r²SCAN+rVV10 run on initially bare Al(110), after adsorbing 13.3 I per nm², 0.90 nm² cell (remark: a rebuilt layer, which a real surface needn't reach; from a provisional projection) finished: mean I-Al ICOHP for added I bonded to 2 Al = -3.56 eV, average I–Al ICOBI of added I atoms coordinated to 2 Al = 0.61